Calculations on B* on Al-terminated RuAl(100) (1.4 B atoms/nm², most stable site) with r2SCAN+rVV10 on rescaled rev-vdW-DF2 geometries (remark: the same calculation in rev-vdW-DF2 missed its lab check on pure metals) yield an adsorption energy (B taken from gaseous BH3 minus 3/2 H2, negative if exothermic) of 0.76 eV.
Calculations on In–O bond cleavage in In(OH)2(H2O)-OIn(OH)2(H2O) (a cluster model of In2O3) by H2SO4 in aqueous solution (3 further explicit waters, etchant at 1 mol/L, its parts already together, a path on which the metal first binds the new group) with B3LYP-D4/C-PCM (remark: this method missed its lab check; the metal has fewer neighbors than in many solids, so may react far more easily than its film; the metal may hold too few waters; ωB97M-V's barriers on metals are below measured ones; forms with a further bridge, which can be much lower, were left out) yield a Gibbs energy rise at 25 °C (between the two points that set ωB97M-V's barrier) of 46.9 kJ/mol.
Calculations on a full inhibitor layer of 1,2-ethanedithiol (bound by ethanedithiol → C2H5S2* + H*, opening a bond of the surface) on a-SiO2 with an OH site density of 4.1 sites/nm² (1.45 nm² cell, 3.4 molecules per nm²) with optB88-vdW//r2SCAN+rVV10 (remark: r2SCAN+rVV10 missed its lab check on layers' densities and losses; one patch of a glass that a learned potential made; sensitive to the site; the slab has a lower form; this layer may not form) yield a mean reaction energy per molecule of -0.59 eV and a reaction energy of putting back the most weakly held molecule of -0.51 eV.
With ωB97M-V//r2SCAN+rVV10, we obtain for an inhibitor layer of butylamine (bound by BuNH2 → C4H11N*) on amorphous Si3N4 surface with 4.3 NH2 nm⁻² and 4.3 NH nm⁻² (1.16 nm² cell) (remark: r2SCAN+rVV10 missed its lab check on layers' densities and losses; another form might fill its gaps; one patch of a glass that a learned potential made; sensitive to the site; the slab has a lower form) a reaction energy per added molecule (from 0.9 to 1.7 per nm²) of -0.68 eV and a reaction energy per added molecule (from 1.7 to 2.6 per nm²) of 0.38 eV.
Calculations on the Ir_Sn defect in rutile SnO2 with r2SCAN with HSE06 band edges yield a lowest stable charge of 0.00 e.
Calculations on an O atom (bonded to 3 Ga at 1.86 to 1.91 Å) (the lower in coupling of 2 such) in non-crystalline Ga-Zn oxide of metal composition Ga:Zn = 2:1 (defect-free, quenched sample 2) with LAK on r2SCAN geometries (remark: such values missed their lab check; a learned potential made the glass) yield a quadrupole coupling C_Q of ¹⁷O of 4.81 MHz.
With PBEsol on rescaled r2SCAN geometries, we obtain for an isolated [010] wire in vacuum, 0.45 nm in diameter, of Ru2Si [Pnma] (5 atoms per repeat, as Ru3Si2) (remark: not checked against measurements) an excess energy over the bulk crystal (0 K, surplus atoms referred to diamond Si) of 1.993 eV/atom and an excess energy per nominal surface area (0 K, surplus atoms referred to diamond Si) of 2.81 J/m².
With r2SCAN+rVV10, we obtain for a free-standing (101) film of 6 cation layers cut from polar orthorhombic (Pca21) ZrO2 (polar axis c, with 1 × (F⁻ added on the positive face and O replaced by F on the negative face) per 37 Å² cell) (remark: not checked against measurements) a change from the bulk in the spacing between cation layers 1 and 2 (counted from the polarization's positive face) of -8.7 %, a change from the bulk in the spacing between cation layers 2 and 3 (counted from the polarization's positive face) of 1.2 %, a change from the bulk in the spacing between cation layers 3 and 4 (counted from the polarization's positive face) of -1.3 %, a change from the bulk in the spacing between cation layers 4 and 5 (counted from the polarization's positive face) of 6.1 % and a change from the bulk in the spacing between cation layers 5 and 6 (counted from the polarization's positive face) of -10.1 %.
With ωB97M-V//ωB97X-D3(BJ), we obtain for the gas-phase dissociative ionization e⁻ + Ir(C2H4)2 → Ir(C2H4) + C2H4⁺ + 2 e⁻ (remark: not checked against measurements) a thermochemical threshold energy at 0 K of 12.46 eV.
Calculations on an isolated pair of neutral Cl and La atoms (lowest electronic state found, spin-unrestricted) with scalar-relativistic CCSD(T) (remark: unlike r2SCAN's) yield a net number of unpaired spins (2.2 Å apart) of 0.00.
Calculations on planar-constrained hexagonal h-AlN with 20.8% of the cations replaced by B (stress-free, one quasi-random Al38B10N48 cell) with DFT (LDA) (remark: not checked against measurements) yield a lattice constant a of 3.091 Å and a lattice constant c of 4.410 Å.
Calculations on isolated Pd atom on free-standing monolayer 1H-MoS2 with one Nb-for-Mo substitution with HSE06+rVV10 on r2SCAN+rVV10 geometries (remark: not checked against measurements) yield a barrier to pass through the sheet from where it lands of 4.89 eV.
Calculations on Si(111), with one H on each top Si atom, after replacing 7.8 H per nm² by I (1.15 nm² cell) with r2SCAN+rVV10 yield a mean Bader charge (added I bonded to 1 Si) of -0.52 e and a mean I-Si bond length (added I bonded to 1 Si) of 2.447 Å.
With binary-encounter-Bethe (BEB) theory on Hartree-Fock orbitals with an ωB97M-V threshold, we obtain for gaseous Pt(OAc) (name: (acetato)platinum) (remark: not checked against measurements; its ionization threshold is unsure; Hartree-Fock's electronic state may differ from DFT's) a peak total electron-impact ionization cross section of 13.4 Å² and an electron energy at the peak of the ionization cross section of 84 eV.
Calculations on a Ga atom (bonded to 5 O; 2.70 Å from the defect) at interstitial H (charge -1; as a hydroxyl; nearest metals Ga at 2.4 Å, Ga at 2.5 Å, In at 2.7 Å, In at 2.7 Å and Ga at 2.7 Å) in amorphous In-Ga oxide (In:Ga = 1:1) with DFT (r2SCAN) (remark: such values missed their lab check; a learned potential made the glass; metals trap two of the electrons, and in HSE06 such forms are almost never as stable as charge +1; includes a lasting rearrangement of the glass) yield a quadrupole coupling C_Q of ⁷¹Ga of -14.9 MHz and a field-gradient asymmetry η of 0.78.
With PBEsol on HSE06 geometries, we obtain for a C_N-V_O pair in sinoite (Si2N2O) (charge +2, spin 1/2, about C1 symmetry, nucleus: N with 3 Si at 1.71 to 1.74 Å, 2.84 Å from the atom with the most spin) an isotropic ¹⁴N hyperfine coupling a of 6.06 MHz, an axial ¹⁴N hyperfine coupling b (A∥ = a + 2b) of 2.07 MHz, a quadrupole coupling eQVzz/h of ¹⁴N of -1.93 MHz and a net spin on the atom (in its Voronoi cell) of 0.040 electrons.
With DD-r2SCAN, we obtain for the Ru_Al defect in AlN (net spin 0 μB at charge +1 and 1 μB at charge 0) (remark: from an extrapolated curve; such barriers missed their lab check, and real ones can be far lower) a classical capture barrier from the configuration-coordinate curves (electron capture at charge +1) of 2.28 eV.
With transition-state theory on r2SCAN+rVV10, we obtain for the reaction Ge-O + HF → Ge-F + H-O of one molecule with one Ge-O bond in GeO2 with an amorphous structure (at one 1.76 Å bond picked as typical, with the attacked Ge bonded to O at 1.74, O at 1.76, O at 1.76 and O at 1.77 Å, and the leaving O to 2 Ge at an angle of 126° to the bond) (remark: not checked against measurements; a learned potential made the glass; may be several orders of magnitude too high; the attacked bond doesn't fully break; no tunnelling or back reaction) a log10 of the rate constant in s⁻¹ (once the molecule is beside the bond, 25 °C) of -0.7 and a log10 of the rate per bond in s⁻¹ (in equilibrium with the gas at 1 bar, 25 °C) of -0.8.
Calculations on the Al3Sc(111) slab with one I atom substituted at the Al site 2.5 Å below its Al/Sc-terminated surface with r2SCAN+rVV10 on rescaled rev-vdW-DF2 geometries (remark: the same calculation in rev-vdW-DF2 missed its lab check on pure metals; metastable, as the impurity lies over 1 eV lower away from the site) yield a substitution energy (I taken from gaseous HI minus ½ H2, Al returned to solid Al) of 1.85 eV and a segregation energy (from the like site 4.9 Å deep, negative if this site is favored) of -0.46 eV.
With HISS, we obtain for the Mo_i defect in m-HfO2 (net spin 1 μB at charge +3 and 2 μB at charge +2, in a metastable form at charge +2) (remark: a lower electronic state was found; the host also self-traps holes; from an extrapolated curve; such barriers missed their lab check, and real ones can be far lower) a classical capture barrier from the configuration-coordinate curves (hole capture at charge +2) of 2.24 eV.
With ωB97M-V//ωB97X-D3(BJ), we obtain for the gas-phase dissociative ionization e⁻ + SiHMe(OEt) → SiH(OEt)⁺ + CH3 + 2 e⁻ (remark: not checked against measurements) a thermochemical threshold energy at 0 K of 10.43 eV.
With DFT (PBEsol), we obtain for polar orthorhombic (Pca21) ZrO2 with Mg on 6.25% of the cation sites and compensating vacancies on 3.12% of the O sites (stress-free, one quasi-random Zr30Mg2O62 cell) (remark: not checked against measurements) a Hill bulk modulus of 194 GPa and a Hill shear modulus of 85 GPa.
With r2SCAN+rVV10, we obtain for Mo_3/θ-TaN(0001):NH (1 ML, on the next N sites) (lowest form found, unreacted with the surface) (remark: this method missed its lab check; rests on an intact structure that is metastable against reacting with the surface; the program warned about an electronic state; the slab's magnetism may be an artefact; an idealized termination) a binding energy per atom against isolated adatoms (positive if bound) of 0.53 eV, an energy to detach one atom as an isolated adatom of 1.40 eV, an energy per atom relative to the bulk metal of 2.70 eV and a binding energy per atom against free atoms (positive if bound) of 3.29 eV.
Calculations on yttrium-doped Ga0.75Sc0.25N, rocksalt phase, doping level 4.17% of cation sites (stress-free, one quasi-random Ga34Sc12Y2N48 cell) with HSE06 on r2SCAN+rVV10 geometries (remark: the same calculation in r2SCAN+rVV10 missed its lab check) yield an energy relative to the wurtzite phase of 504.8 meV per formula unit.
Calculations on decohesion at a (111) layer of ruthenium atoms substituting for copper in Cu [Fm-3m] (4.52 Ru per nm² or 1 per 4 primitive cells of the plane, neutral cell, cut between atomic planes 2.06 Å apart) with PBEsol on rescaled r2SCAN geometries (remark: the same calculation in r2SCAN missed its lab check; may be of another magnetic state) yield a change in the relaxed work of separation per Ru atom (its segregation energy from the crystal to the new surface, negative if it embrittles) of 0.38 eV and a relative change in the relaxed work of separation (from the pure crystal's) of 8.4 %.
With LAK on r2SCAN geometries, we obtain for a Zn atom (bonded to 4 O at 1.87 to 2.04 Å) in non-crystalline Ga-Zn oxide of metal composition Ga:Zn = 1:5 (defect-free, quenched sample 2) (remark: such values missed their lab check; a learned potential made the glass) a quadrupole coupling C_Q of ⁶⁷Zn of -18.8 MHz.
Calculations on the gas-phase dissociative ionization e⁻ + RhCp(C4H6) → RhCp⁺ + 1,3-C4H6 + 2 e⁻ (ligand: butadiene) with B2GP-PLYP-D3(BJ)//ωB97X-D3(BJ) (remark: not checked against measurements) yield a thermochemical threshold energy at 0 K of 10.18 eV.
Calculations on the reaction Al(N(CH3)2)2F* → Al(N(CH3)2)2* + F* on Al-terminated Al3Ti(110) with harmonic transition-state theory on rev-vdW-DF2 (remark: this method missed its lab check on barriers) yield a log10 of the forward rate constant in s⁻¹ (200 °C) of 7.0, a log10 of the forward rate constant in s⁻¹ (300 °C) of 8.1, a log10 of the forward rate constant in s⁻¹ (400 °C) of 8.9, a log10 of the backward rate constant in s⁻¹ (300 °C, per site at unit coverages) of 11.4 and a log10 of the reaction probability per collision from the gas (300 °C) of 0.0.
Calculations on the gas-phase reaction MoI4 + SiH4 → MoHI3 + SiH3I with ωB97M-V//PBE0-D3(BJ) (remark: not checked against measurements) yield a reaction enthalpy at 298 K of 46.7 kJ/mol, a Gibbs energy of reaction at 298 K and 1 bar of 34 kJ/mol, a Gibbs energy of reaction at 500 K and 1 bar of 24 kJ/mol and a Gibbs energy of reaction at 700 K and 1 bar of 13 kJ/mol.
Calculations on the reaction Ge-H* + SiMe3(NMe2) → Ge-NMe2* + SiHMe3 (ligand's swap with surface hydrogen) on germanium (100)-(2×1) surface, dimer dangling bonds each saturated by one H (1.28 nm² cell) with HSE06-D3(BJ)//r2SCAN+rVV10 (remark: not checked against measurements) yield an activation barrier (from the adsorbed state) of 1.56 eV, a transition-state energy (relative to the separated reactants) of 1.00 eV, a reverse barrier (from the adsorbed products) of 1.08 eV and an overall barrier (largest rise from any state to a later one, desorption included) of 1.56 eV.
Calculations on Mo_Ta in TaSi2(10-12) (Si-terminated, site depth 0.8 Å) with RPBE on rescaled rev-vdW-DF2 geometries (remark: the same calculation in rev-vdW-DF2 missed its lab check on pure metals) yield a substitution energy (Mo taken from solid Mo, Ta returned to solid Ta) of -0.08 eV and a segregation energy (from the like site 4.2 Å deep, negative if this site is favored) of -0.23 eV.
Calculations on the B_i defect in Ir [Fm-3m] (most stable site, B next to 6 Ir, B taken from B2H6 with release of H2) with r2SCAN+rVV10 on rescaled r2SCAN geometries (remark: the same calculation in r2SCAN missed its lab check on heats of solution) yield a solution energy (without zero-point energy) of 1.03 eV and a solution energy (with zero-point energy from r2SCAN) of 0.72 eV.